Relaxed structures from a DFT study of interstitial Cu at the P core of the 30° Shockley partial in GaP (F-43m)

They can include metastable forms and reference structures, such as a clean host or a free molecule. Learned potentials proposed many of the starting structures, and made any amorphous part.

The defect in the dipole's cell (CuGa288P288, charge -2, net moment 1 μB), relaxed in r2SCAN:
577
Lattice="20.6184 -18.908 0.9328 19.5518 18.908 -0.8187 0 0 15.4207" pbc="T T T"
P 12.015 9.047 -0.344
Ga 27.628 9.857 -0.269
P 16.532 5.898 -0.176
Ga 25.443 6.687 -0.192
P 18.742 9.04 -0.153
P 25.417 9.044 -0.194
Ga 14.259 9.826 -0.222
P 14.284 12.193 -0.194
P 21.073 2.749 -0.068
Ga 16.588 3.536 -0.114
Ga 23.287 3.539 -0.091
P 23.226 5.897 -0.142
Ga 18.763 6.679 -0.142
Ga 20.971 9.826 -0.145
P 20.979 12.187 -0.109
Ga 16.527 12.973 -0.12
Ga 23.205 12.981 -0.134
P 23.242 15.34 -0.059
Ga 14.539 0.386 0.039
Ga 21.187 0.39 0.041
P 16.585 15.333 -0.034
Ga 18.827 16.135 -0.005
Cu 9.124 -0.594 0.11
P 12.345 -0.41 0.089
Ga 25.825 -2.742 0.23
Ga 12.446 -2.771 0.257
P 28.167 -6.667 0.389
Ga 10.3 -5.952 0.441
P 10.267 -3.616 0.439
P 30.424 -3.445 0.39
Ga 30.407 -5.833 0.482
P 8.072 -6.712 0.582
Ga 5.913 -2.756 0.716
Ga 32.691 -2.699 0.831
P 6 -0.386 0.897
Ga 3.819 0.404 0.939
P 39.608 -0.405 1.081
Ga 37.417 0.4 1.131
P 32.863 -0.353 1.235
P 4.062 2.769 1.168
Ga 6.335 3.534 1.244
P 6.386 5.906 1.329
Ga 33.163 3.605 1.447
P 33.202 5.953 1.482
Ga 8.643 6.66 1.495
P 10.974 2.705 1.629
P 30.95 2.891 1.612
Ga 28.76 6.742 1.614
P 28.745 9.085 1.635
Ga 10.893 9.861 1.558
Ga 13.204 3.525 1.73
P 13.16 5.893 1.658
P 26.56 5.91 1.727
Ga 15.397 6.678 1.737
P 15.386 9.043 1.718
Ga 24.303 9.822 1.744
P 17.726 2.751 1.834
P 24.406 2.753 1.84
Ga 19.946 3.534 1.847
Ga 26.614 3.548 1.779
P 19.886 5.894 1.793
Ga 22.108 6.678 1.786
P 22.081 9.036 1.779
Ga 17.622 9.825 1.772
P 17.638 12.187 1.809
P 24.297 12.175 1.779
Ga 19.872 12.977 1.829
P 28.884 -0.387 1.883
Ga 24.534 0.394 1.937
P 19.921 15.337 1.911
Ga 22.154 16.141 1.894
P 15.656 -0.397 1.991
P 22.325 -0.399 1.971
Ga 11.255 0.38 2.038
Ga 17.858 0.393 1.966
P 18.003 -16.139 2.129
Ga 20.229 -15.341 2.101
P 20.235 -3.54 2.104
Ga 15.765 -2.755 2.115
Ga 22.456 -2.756 2.108
P 20.295 -12.979 2.172
Ga 15.864 -12.178 2.225
Ga 22.528 -12.193 2.185
P 15.87 -9.823 2.245
P 22.55 -9.83 2.207
Ga 18.089 -9.04 2.204
P 18.069 -6.682 2.184
P 24.778 -6.686 2.222
Ga 13.61 -5.908 2.246
Ga 20.29 -5.899 2.171
P 13.563 -3.553 2.187
P 26.972 -3.533 2.199
Ga 29.203 -2.706 2.24
Ga 30.936 0.633 2.244
Ga 24.787 -9.05 2.252
Ga 27.014 -5.895 2.29
P 9.173 -0.575 2.3
P 29.279 -9.862 2.391
Ga 11.419 -9.058 2.355
P 11.402 -6.712 2.366
P 31.531 -6.663 2.444
Ga 9.187 -2.876 2.43
Ga 6.961 -5.946 2.534
P 6.968 -3.607 2.609
Ga 33.784 -5.909 2.655
P 33.835 -3.546 2.741
Ga 36.101 -2.776 2.835
P 2.724 -0.397 2.864
Ga 0.53 0.404 2.92
Ga 7.156 0.404 2.859
P 36.325 -0.417 3.042
Ga 34.136 0.363 3.135
P 7.472 2.743 3.186
P 34.245 2.753 3.331
Ga 32.096 6.734 3.424
Ga 9.768 3.452 3.486
P 9.769 5.846 3.458
P 29.858 6.027 3.543
P 12.014 9.048 3.512
Ga 29.885 3.705 3.551
Ga 12.009 6.665 3.56
Ga 14.256 9.83 3.634
Ga 27.634 9.843 3.586
P 14.362 2.741 3.695
P 27.726 2.763 3.699
Ga 16.587 3.534 3.743
P 16.531 5.896 3.68
P 23.229 5.896 3.712
Ga 18.761 6.678 3.713
Ga 25.446 6.69 3.661
P 18.742 9.038 3.702
P 25.418 9.044 3.661
Ga 20.97 9.825 3.711
P 14.278 12.199 3.663
P 20.979 12.185 3.746
Ga 16.522 12.975 3.739
Ga 23.205 12.977 3.724
Ga 27.8 0.38 3.826
P 21.074 2.749 3.784
Ga 23.287 3.537 3.762
P 16.576 15.336 3.83
P 23.243 15.337 3.799
P 18.997 -0.396 3.899
P 25.606 -0.4 3.902
Ga 14.546 0.385 3.919
Ga 21.203 0.391 3.886
Ga 18.818 16.136 3.853
P 21.329 -16.135 4.02
Ga 23.574 -15.342 4.034
P 16.896 -3.543 4.044
Ga 19.107 -2.754 4.018
P 12.361 -0.42 3.981
Ga 16.9 -15.346 4.073
P 16.962 -12.982 4.136
P 23.641 -12.977 4.113
Ga 19.185 -12.193 4.106
P 19.201 -9.831 4.129
Ga 21.429 -9.046 4.131
P 21.413 -6.685 4.108
Ga 16.949 -5.899 4.11
Ga 23.643 -5.905 4.134
P 23.589 -3.546 4.058
Ga 12.452 -2.777 4.123
Ga 25.816 -2.751 4.092
Ga 25.888 -12.202 4.181
P 25.916 -9.831 4.193
Ga 14.757 -9.041 4.18
P 14.735 -6.689 4.164
P 28.17 -6.665 4.244
P 30.437 -3.442 4.241
P 12.543 -9.832 4.26
Ga 28.161 -9.047 4.294
Ga 10.297 -5.955 4.324
Ga 30.411 -5.831 4.335
P 8.072 -6.721 4.441
P 10.275 -3.618 4.351
Ga 5.918 -2.775 4.576
Ga 32.726 -2.731 4.673
Ga 31.001 0.63 4.725
P 6.041 -0.409 4.755
Ga 3.856 0.406 4.799
P 39.578 -0.402 4.945
Ga 37.378 0.4 5.01
P 4.07 2.771 5.025
P 33.047 -0.41 5.08
Ga 6.34 3.54 5.106
P 6.387 5.909 5.186
Ga 33.182 3.611 5.277
P 33.209 5.956 5.329
P 30.985 2.875 5.428
Ga 8.644 6.661 5.354
Ga 10.892 9.862 5.414
P 10.955 2.685 5.477
P 13.154 5.881 5.513
Ga 28.755 6.745 5.496
P 28.745 9.084 5.504
Ga 13.191 3.507 5.586
Ga 26.605 3.551 5.615
P 19.888 5.894 5.647
P 26.556 5.911 5.583
Ga 15.391 6.672 5.592
Ga 22.11 6.678 5.639
P 15.383 9.038 5.571
P 22.081 9.035 5.634
Ga 17.62 9.821 5.627
Ga 24.303 9.821 5.6
P 24.297 12.173 5.637
P 29.059 -0.337 5.73
P 17.732 2.751 5.689
P 24.399 2.752 5.696
Ga 19.95 3.535 5.702
P 17.638 12.182 5.661
Ga 19.871 12.974 5.682
Ga 22.151 16.14 5.747
P 15.695 -0.402 5.839
P 22.306 -0.402 5.836
Ga 17.886 0.394 5.816
Ga 24.504 0.393 5.814
P 19.92 15.334 5.762
Ga 11.154 0.341 5.867
P 17.994 -16.138 5.987
Ga 20.223 -15.342 5.958
P 20.292 -12.978 6.027
Ga 22.527 -12.191 6.041
P 18.068 -6.683 6.039
Ga 20.289 -5.899 6.027
P 13.583 -3.565 6.04
P 20.232 -3.542 5.959
Ga 15.78 -2.76 5.968
Ga 22.452 -2.758 5.965
Ga 15.869 -12.176 6.077
P 15.871 -9.822 6.099
P 22.551 -9.827 6.062
Ga 18.09 -9.039 6.059
Ga 24.789 -9.046 6.11
P 24.785 -6.679 6.077
Ga 13.62 -5.918 6.1
Ga 27.024 -5.883 6.144
P 26.993 -3.515 6.051
Ga 29.231 -2.674 6.089
P 29.279 -9.862 6.247
Ga 11.428 -9.086 6.207
P 11.423 -6.751 6.213
P 31.528 -6.663 6.301
Ga 9.181 -2.86 6.318
Ga 6.962 -5.948 6.392
Ga 33.779 -5.907 6.52
P 6.966 -3.61 6.475
P 33.822 -3.543 6.618
Ga 36.083 -2.763 6.699
P 2.724 -0.398 6.701
Ga 7.127 0.378 6.723
P 9.218 -0.587 6.762
Ga 0.537 0.406 6.757
P 36.254 -0.399 6.929
P 7.465 2.726 7.04
Ga 34.048 0.425 7.051
P 34.23 2.789 7.196
Ga 9.764 3.437 7.341
P 9.768 5.836 7.314
Ga 32.096 6.713 7.28
Ga 29.89 3.596 7.386
P 29.874 5.951 7.39
Ga 12.006 6.661 7.413
P 12.013 9.045 7.366
Ga 27.627 9.848 7.443
P 14.367 2.737 7.546
P 27.706 2.777 7.545
P 16.532 5.896 7.534
Ga 25.442 6.684 7.518
P 25.416 9.039 7.517
Ga 14.257 9.824 7.488
P 14.282 12.191 7.516
Ga 27.875 0.425 7.621
P 21.075 2.748 7.642
Ga 16.588 3.535 7.595
Ga 23.288 3.538 7.619
P 23.226 5.896 7.568
Ga 18.762 6.678 7.568
P 18.741 9.038 7.557
Ga 20.969 9.824 7.566
P 20.975 12.184 7.602
Ga 16.524 12.971 7.59
Ga 23.2 12.977 7.579
P 25.662 -0.389 7.73
Ga 14.574 0.379 7.749
P 16.582 15.332 7.675
P 23.231 15.334 7.655
Ga 18.822 16.134 7.704
P 12.404 -0.425 7.782
P 18.995 -0.398 7.763
Ga 21.196 0.39 7.751
P 21.331 -16.134 7.873
Ga 16.898 -15.34 7.933
Ga 23.577 -15.342 7.89
P 16.899 -3.546 7.903
P 23.595 -3.539 7.911
Ga 19.108 -2.755 7.876
Ga 25.825 -2.743 7.94
P 16.959 -12.977 7.994
P 23.641 -12.977 7.967
Ga 19.183 -12.19 7.963
Ga 25.89 -12.207 8.041
P 19.201 -9.828 7.985
Ga 14.755 -9.05 8.037
Ga 21.429 -9.043 7.986
P 14.737 -6.696 8.022
P 21.415 -6.682 7.962
Ga 16.949 -5.902 7.967
Ga 23.646 -5.9 7.988
Ga 12.462 -2.784 7.966
P 12.542 -9.851 8.12
P 25.915 -9.835 8.051
Ga 28.159 -9.047 8.15
P 28.167 -6.666 8.1
P 30.423 -3.445 8.1
Ga 10.319 -6.016 8.163
Ga 30.406 -5.832 8.192
P 10.315 -3.706 8.169
P 8.075 -6.723 8.297
Ga 5.899 -2.759 8.431
Ga 32.691 -2.698 8.541
P 5.97 -0.395 8.62
Ga 3.805 0.406 8.659
P 39.6 -0.405 8.784
Ga 37.411 0.401 8.837
P 32.863 -0.352 8.945
P 4.062 2.769 8.883
Ga 6.344 3.517 8.966
P 6.388 5.894 9.045
Ga 33.163 3.604 9.159
P 33.202 5.951 9.195
Ga 8.642 6.656 9.208
P 10.976 2.684 9.331
P 30.95 2.89 9.323
Ga 28.759 6.736 9.325
P 28.747 9.077 9.346
Ga 10.892 9.86 9.268
Ga 13.2 3.516 9.435
P 13.159 5.887 9.366
P 26.559 5.906 9.438
Ga 15.395 6.675 9.446
P 15.384 9.041 9.428
P 17.729 2.751 9.543
Ga 26.613 3.546 9.49
P 19.887 5.894 9.502
Ga 22.109 6.679 9.496
P 22.081 9.036 9.489
Ga 17.62 9.823 9.482
Ga 24.303 9.823 9.454
P 17.635 12.185 9.519
P 24.299 12.175 9.489
Ga 19.867 12.974 9.539
P 9.134 -0.6 9.57
P 28.884 -0.387 9.594
Ga 24.535 0.393 9.649
P 24.405 2.752 9.551
Ga 19.948 3.536 9.556
P 19.912 15.334 9.621
Ga 22.141 16.139 9.602
P 15.687 -0.401 9.695
P 22.326 -0.399 9.686
Ga 11.24 0.335 9.68
Ga 17.879 0.394 9.677
P 18 -16.138 9.838
Ga 20.226 -15.34 9.811
P 20.236 -3.54 9.817
Ga 15.78 -2.759 9.824
Ga 22.457 -2.756 9.82
P 20.292 -12.978 9.882
Ga 15.864 -12.178 9.937
Ga 22.526 -12.192 9.895
P 22.548 -9.828 9.917
Ga 18.089 -9.04 9.916
P 18.069 -6.683 9.897
P 24.777 -6.685 9.933
Ga 20.291 -5.899 9.883
P 13.583 -3.565 9.892
P 26.971 -3.532 9.909
P 15.869 -9.824 9.958
Ga 24.785 -9.049 9.964
Ga 13.62 -5.918 9.955
Ga 27.013 -5.894 10.001
Ga 29.202 -2.706 9.951
Ga 30.936 0.633 9.955
P 29.279 -9.865 10.102
Ga 11.431 -9.092 10.067
P 11.427 -6.76 10.076
Ga 9.194 -2.859 10.074
P 31.531 -6.664 10.154
Ga 6.963 -5.94 10.243
P 6.973 -3.6 10.317
Ga 33.783 -5.909 10.366
P 33.834 -3.546 10.451
Ga 36.1 -2.776 10.545
P 2.69 -0.399 10.565
Ga 7.233 0.345 10.554
Ga 0.508 0.406 10.625
P 36.325 -0.417 10.751
Ga 34.136 0.363 10.846
P 7.493 2.708 10.898
P 34.244 2.753 11.043
Ga 32.098 6.731 11.142
Ga 9.778 3.44 11.19
P 9.774 5.838 11.166
P 12.015 9.047 11.222
Ga 29.885 3.704 11.262
P 29.858 6.026 11.255
Ga 12.01 6.664 11.267
Ga 14.256 9.83 11.344
Ga 27.634 9.842 11.294
P 14.364 2.744 11.4
P 27.726 2.763 11.41
P 16.532 5.896 11.389
P 23.229 5.896 11.422
Ga 18.762 6.678 11.423
Ga 25.446 6.689 11.371
P 18.742 9.038 11.412
P 25.418 9.043 11.37
Ga 20.97 9.825 11.42
P 14.277 12.199 11.373
Ga 16.521 12.975 11.45
Ga 23.202 12.977 11.43
Ga 27.8 0.38 11.538
P 21.073 2.749 11.495
Ga 16.588 3.535 11.45
Ga 23.286 3.537 11.473
P 20.977 12.184 11.456
P 16.574 15.336 11.541
P 23.235 15.335 11.504
P 12.369 -0.422 11.636
P 18.997 -0.396 11.618
P 25.607 -0.4 11.614
Ga 14.548 0.386 11.594
Ga 21.202 0.391 11.601
Ga 18.816 16.136 11.565
P 21.324 -16.134 11.73
Ga 23.57 -15.34 11.744
Ga 19.108 -2.753 11.732
Ga 16.899 -15.346 11.784
P 16.961 -12.981 11.849
P 23.639 -12.976 11.823
Ga 19.184 -12.192 11.818
P 19.2 -9.83 11.841
Ga 21.428 -9.045 11.842
P 21.413 -6.685 11.82
Ga 16.95 -5.898 11.824
Ga 23.643 -5.904 11.845
P 16.897 -3.542 11.76
P 23.588 -3.545 11.77
Ga 12.46 -2.779 11.813
Ga 25.816 -2.751 11.804
Ga 25.888 -12.204 11.891
P 25.915 -9.832 11.903
Ga 14.757 -9.041 11.895
P 14.737 -6.688 11.881
P 12.545 -9.837 11.984
Ga 28.16 -9.048 12.004
P 28.17 -6.666 11.954
Ga 10.305 -5.972 11.999
Ga 30.411 -5.832 12.045
P 10.291 -3.642 11.989
P 30.437 -3.442 11.951
P 8.075 -6.722 12.146
Ga 5.906 -2.768 12.279
Ga 32.726 -2.731 12.384
P 5.994 -0.399 12.441
Ga 31.003 0.63 12.437
Ga 3.821 0.406 12.488
P 39.573 -0.402 12.658
Ga 37.375 0.399 12.722
P 4.067 2.769 12.731
P 33.048 -0.411 12.791
Ga 6.344 3.528 12.8
P 6.388 5.902 12.891
Ga 33.183 3.611 12.991
P 33.209 5.956 13.046
P 30.985 2.874 13.14
Ga 8.645 6.656 13.059
Ga 10.892 9.861 13.123
P 10.977 2.696 13.189
P 13.16 5.891 13.222
Ga 28.755 6.748 13.207
P 28.744 9.089 13.214
P 9.091 -0.562 13.329
Ga 13.202 3.521 13.294
Ga 26.605 3.552 13.326
P 26.556 5.913 13.293
Ga 15.396 6.677 13.301
Ga 22.11 6.678 13.35
P 15.386 9.042 13.282
P 22.082 9.036 13.344
Ga 17.622 9.823 13.337
Ga 24.304 9.823 13.309
P 24.298 12.176 13.343
P 29.06 -0.337 13.441
P 17.728 2.751 13.399
P 24.399 2.753 13.407
Ga 19.948 3.534 13.412
P 19.887 5.894 13.357
P 17.64 12.184 13.372
Ga 19.872 12.975 13.393
P 15.665 -0.397 13.546
P 22.304 -0.401 13.55
Ga 11.213 0.35 13.536
Ga 17.867 0.393 13.528
Ga 24.504 0.394 13.526
P 19.921 15.335 13.472
Ga 22.152 16.141 13.455
P 17.992 -16.139 13.698
Ga 20.221 -15.341 13.668
P 20.291 -12.978 13.738
Ga 20.288 -5.899 13.739
P 20.231 -3.541 13.674
Ga 15.771 -2.755 13.679
Ga 22.451 -2.757 13.677
Ga 15.869 -12.174 13.79
Ga 22.526 -12.19 13.751
P 15.871 -9.82 13.813
P 22.551 -9.826 13.773
Ga 18.09 -9.038 13.772
Ga 24.789 -9.045 13.818
P 18.068 -6.681 13.754
P 24.785 -6.679 13.787
Ga 13.614 -5.908 13.811
P 13.569 -3.553 13.75
P 26.994 -3.515 13.762
Ga 29.231 -2.674 13.8
Ga 11.423 -9.067 13.922
P 11.411 -6.726 13.922
Ga 27.024 -5.883 13.854
Ga 9.173 -2.837 13.915
P 29.279 -9.865 13.956
P 31.528 -6.663 14.011
Ga 6.963 -5.943 14.095
Ga 33.779 -5.907 14.23
P 6.967 -3.602 14.171
P 33.822 -3.543 14.329
Ga 36.084 -2.764 14.411
P 2.721 -0.397 14.41
Ga 7.14 0.404 14.385
Ga 0.535 0.405 14.471
P 36.257 -0.4 14.644
P 7.472 2.739 14.746
Ga 34.051 0.423 14.764
P 34.232 2.788 14.908
Ga 9.772 3.442 15.044
P 9.771 5.84 15.023
Ga 32.093 6.724 14.992
Ga 29.891 3.599 15.097
P 29.874 5.955 15.1
Ga 12.009 6.665 15.123
Ga 27.875 0.426 15.332
P 14.363 2.745 15.258
P 27.707 2.779 15.255
P 25.664 -0.389 15.44
P 18.981 -0.397 15.474
P 21.331 -16.134 15.582
Ga 16.899 -15.341 15.644
Ga 23.576 -15.341 15.595
P 16.889 -3.541 15.615
P 23.596 -3.539 15.622
Ga 19.101 -2.754 15.588
P 16.961 -12.978 15.705
P 23.641 -12.977 15.676
Ga 19.185 -12.191 15.674
Ga 25.89 -12.206 15.743
P 19.203 -9.829 15.696
Ga 14.751 -9.043 15.749
Ga 21.43 -9.044 15.697
P 14.729 -6.688 15.734
P 21.417 -6.683 15.673
Ga 16.944 -5.898 15.679
Ga 23.647 -5.9 15.698
P 12.536 -9.834 15.835
P 25.916 -9.834 15.758
Ga 28.16 -9.048 15.858
